Simulation summary

BLYP gives MgPbZnSe3 (P3m1) (remark: doubtful) a hole mass (harmonic mean over directions) of 1.158 m_e.
r²SCAN+D3(BJ)-ATM gives tetragonal Cs2Rb2OBr2 (I4/mmm) (remark: doubtful) a hole mass (harmonic mean over directions) of 1.349 m_e.
r²SCAN+rVV10 gives monoclinic calcium tin bromide (CaSnBr4) (C2/m) a hole mass (harmonic mean over directions) of 0.745 m_e.
LDA+SOC gives monoclinic Mg3BiClI2 (Pm) a hole mass (harmonic mean over directions) of 0.235 m_e.
DFT-HSE06 predicts that orthorhombic francium cesium iodide (FrCs3I4) (Cmmm) (remark: doubtful) has a hole mass (harmonic mean over directions) of 1.306 m_e.
AM05 gives triclinic Na2Sb2STe2Se (P1) a hole mass (harmonic mean over directions) of 0.170 m_e.
DFT (LDA) predicts that tetragonal ordered Mg0.2Cd0.8Se (I-4m2) has a hole mass (harmonic mean over directions) of 0.188 m_e.
TASK predicts that monoclinic MoTeSe (Cm) has a hole mass (harmonic mean over directions) of 1.125 m_e.
DFT (LDA) gives rhombohedral GeBi2STe3 (R3m) (remark: doubtful: the gap is so narrow that the bands may be inverted) a hole mass (harmonic mean over directions) of 0.164 m_e.
DFT-r2SCAN predicts that orthorhombic AgZn2AlS2O2 (Fmm2) has a hole mass (harmonic mean over directions) of 0.691 m_e, a highest zone-centre vibration of the computed cell of 716.2 cm⁻¹ and an energy of mixing from AgZn2AlS4 and AgZn2AlO4 in the I-42m structure of 64.82 meV/atom.
optB88-vdW predicts that tetragonal ordered Sr0.8Ba0.2O (I4/mmm) has a hole mass (harmonic mean over directions) of 0.868 m_e.
DFT (LDA) predicts that trigonal rubidium lead iridium hydride (RbPbIrH6) (P3m1) has a hole mass (harmonic mean over directions) of 1.558 m_e.